Computed values

* α-cristobalite SiO2(101) with 4.9 single Si-OH groups per nm², reaction O-H* + Co(MeCp)2 → O-Co(MeCp)* + MeCpH (first ligand exchange), A = 1.63 nm² per surface cell: rev-vdW-DF2//r²SCAN+rVV10 (remark: r2SCAN+rVV10 missed its lab check on barriers; a spin crossing wasn't calculated) surface reaction barrier from the adsorbed reactant, E_act 0.97 eV, relative energy of the transition state (zero = separated reactants) 0.25 eV, reverse activation energy from an intermediate 0.17 eV